Simulation summary

Formula; Symmetry; System; Theory; Remark; Result; measured
Ti2CoGa3; P6_3/mmc; (10-10)-oriented surface, 8.7 Å film; DFT (PBEsol); -; surface energy 1.6 J/m2; -
SrCuF4; I4/mcm; neutral F vacancy (V_F), 24-atom cell, from the pure elements; hybrid DFT (HSE06); doubtful: it includes the strain energy of another functional's geometry; ΔE_f 4.3 eV; -
Ni3Fe; P6_3/mmc; (0001)-oriented surface, 8.0 Å film; r²SCAN+rVV10; -; calculated VBM–CBM gap 0.0 eV; -
RhPt8; I4/mmm; -; vdW-DF-C09; -; DOS within ~0.4 eV of E_F 1.592 states/eV per atom; -
Na4CdAs2; R-3m; (11-20) surface, 12.8 Å film; hybrid DFT (HSE06); -; ionization energy 3.9 eV; -
Hf3CSb; Cmcm; Cl substitutional on C (Cl_C), 1 in 6; HSEsol; -; DOS within ~0.4 eV of E_F 0.306 states/eV per atom; -
TiZnGa; P-6m2; -; DFT (r2SCAN); -; "DOS within ~0.2 eV of E_F 0.394 states/eV per atom; Fermi-surface average of v_F 3.735 10⁵ m/s"; -
PdNi; P3m1; -; DFT (PBEsol); -; "elastic constant C12 165.1 GPa; elastic constant C13 139.6 GPa; elastic constant C33 342.8 GPa; elastic constant C44 60.66 GPa; maximum spin magnetic moment on a single atom 0.818 Bohr magnetons; polycrystalline Poisson's ratio ν (Hill average) 0.339"; -
Fe2Al3; I4/mmm; neutral Fe vacancy (V_Fe), 25-atom cell, Fe-rich; DFT (PBEsol); -; ΔE_f 1.2 eV; -
BeMg3S4; I-42m; -; DFT (PBEsol); doubtful: it relaxed to a cell whose proportions differ from the given one's by over 8%; calculated VBM–CBM gap 3.4 eV; -
Ni2In2Bi; P3m1; -; AM05; -; DOS within ~0.4 eV of E_F 0.511 states/eV per atom; -
WAs; Pnma; -; vdW-DF2; -; DOS within ~0.4 eV of E_F 0.534 states/eV per atom; -
Mg3Sc9O2; P-3m1; Cd substitutional on Mg (Cd_Mg) (site 2 of 2), 1 in 6; hybrid DFT (HSE06); -; DOS within ~0.4 eV of E_F 0.651 states/eV per atom; -
TiVNi2Si4; I4/mmm; -; DFT (r2SCAN); -; DOS within ~0.4 eV of E_F 0.570 states/eV per atom; -
Nb3VSe8; Imm2; -; HSE12s; -; calculated VBM–CBM gap 0.0 eV; -
SrPtAl2; R-3m; (10-10)-oriented surface, 9.9 Å film; DFT (PBEsol); -; surface energy 1.3 J/m2; -
TlCuHfSe3; Cmcm; neutral Hf interstitial, 36-atom cell, from the pure elements; MACE-MPA-0 (machine-learned potential); -; ΔE_f -0.1 eV; -
TiHf4NbC6; P3m1; N substitutional on C (N_C) (site 1 of 6), 1 in 24; MACE-MPA-0 (machine-learned potential); -; energy of substitution -2.0 eV; -
Ti5TaIn4; P4/mmm; -; hybrid DFT (HSE06); -; calculated VBM–CBM gap 0.0 eV; -
Cr3Si-type Mo3Al; -; Fe substitutional on Mo (Fe_Mo), 8.33% Fe; vdW-DF3-opt1; -; DOS within ~0.4 eV of E_F 0.575 states/eV per atom; -
Sc4GaGeC2; P-6m2; (11-20)-oriented surface, 6.5 Å film; hybrid DFT (HSE06); doubtful; DOS within ~0.2 eV of E_F 0.219 states/eV per atom; -
Sr5Si2As; I4/mcm; neutral native As interstitial (As_i), 32-atom cell, from the pure elements; hybrid DFT (HSE06); doubtful: it includes the strain energy of another functional's geometry; ΔE_f -1.0 eV; -
Mn2FeB2; P4/mbm; (101)-oriented surface, 9.0 Å film; HISS; doubtful: it includes the strain energy of another functional's geometry; surface energy 2.5 J/m2; -
TiTaNbRh; P4mm; (110)-oriented surface, 9.0 Å film; DFT (r2SCAN); -; "mean nearest-neighbour (NN) spacing 2.673 Å; film thickness (nucleus to nucleus) 6.882 Å; minimum distance between any two atoms 2.566 Å"; -
AgCd2AlSe4; I-42m; (100)-oriented surface, 12.0 Å film; r²SCAN+D3(BJ)-ATM; -; electron affinity 4.8 eV; -
Ni4AuIn; F-43m; neutral Ni vacancy (V_Ni), 24-atom cell; DFT (PBEsol); doubtful; "spin polarisation near the Fermi level -11.43 %; total spin moment m_s of the cell 2.264 Bohr magnetons"; -
B₅N₃P₂; #44; substitutional Zn on the B site (next to 4 N), 1 out of 35; r²SCAN+rVV10; -; energy of substitution 0.9 eV; -
ordered In0.5Ga0.5P; P3m1; neutral In vacancy (V_In), 36-atom cell, from the pure elements; DFT (PBEsol); doubtful; ΔE_f 3.5 eV; -
Ir5InGa4; P4/mmm; -; SevenNet-0 (machine-learned potential); -; lowest zone-centre optic mode frequency (negative when imaginary) 25.71 cm^-1; -
ZrNbTiGe2; Cmmm; -; TPSS; doubtful: it includes the strain energy of another functional's geometry; E_f -0.7 eV/atom; -
KMnCl3; P4/mbm; -; WC; not the ground state; maximum spin magnetic moment on a single atom 4.356 Bohr magnetons; KMnCl3 (orthorhombic, Pnma): ordered moment 3.78 μB (for Mn, 1.4 K)
La2Fe2In; P4/mbm; Sn substituting for In, 1 in 6; PET-OMat-S (machine-learned potential); -; energy of substitution -0.5 eV; -